Simulation summary

V₄Ga₂CN (space group #164); r2SCAN; volume 11.6 A^3/atom
ordered In₀.₇₅Al₀.₂₅As₀.₅Sb₀.₅ (space group #156), under uniaxial strain of -1% in the [0001] direction; PBEsol; elastic strain energy 0.834 meV/atom; uniaxial normal stress (compression negative) -0.892 GPa
CdAgCu (space group I4mm); LDA (remark: doubtful); avg. Fermi velocity vF 12.65 10⁵ m/s
ordered NbHfGe₀.₅Si₀.₅ (space group #99), in the Nb₂Ti₂GeSi lattice; HSE06; DOS within ~0.2 eV of EF 0.430 states/eV per atom